First-principles data

DFT (r2SCAN) run on Zr in P63/mmc, Li interstitial migration (remark: this method missed its lab check) finished: energy of the highest saddle above the substitutional guest = 1.78 eV